DFT results

amorphous InGaZnO4 quenched at 3 K/ps, In atom (bonded to 6 O; 2.90 Å from the defect) at interstitial H (charge -1; as H on metal; nearest metals Ga at 1.7 Å, Zn at 1.8 Å, Ga at 2.5 Å, In at 2.9 Å and In at 3.2 Å) by r²SCAN (remark: such values missed their lab check, which had only other elements; a learned potential made the glass; usually not the lowest form at this charge) -> quadrupole coupling constant C_Q of ¹¹⁵In -313 MHz, electric-field-gradient (EFG) asymmetry η 0.19
amorphous In-Zn oxide (In:Zn = 1:3), In atom (bonded to 5 O at 2.08 to 2.27 Å), defect-free, quenched sample 4 by LAK on r2SCAN geometries (remark: such values missed their lab check, which had only other elements; a learned potential made the glass) -> quadrupole coupling constant C_Q of ¹¹⁵In -76 MHz
amorphous In-Ga-Zn-O (In:Ga:Zn = 4:1:1), In atom (bonded to 5 O at 2.08 to 2.17 Å) (the lower in coupling of 2 such), quenched sample no. 2, free of defects by r2SCAN with semicore states (remark: such values missed their lab check, which had only other elements; a learned potential made the glass; the sign means little, as η is near 1) -> quadrupole coupling constant C_Q of ¹¹⁵In 104 MHz
amorphous InZnO_x (In/Zn = 1/1), In atom (bonded to 5 O; to 4 O without the defect; 1.88 Å from the defect) at an O vacancy (charge +2; the missing O was bonded to 3 In; nearest metals In at 1.9 Å, In at 2.1 Å, In at 2.6 Å, Zn at 2.9 Å and Zn at 3.3 Å) by LAK on r2SCAN geometries (remark: such values missed their lab check, which had only other elements; a learned potential made the glass) -> quadrupole coupling constant C_Q of ¹¹⁵In 354 MHz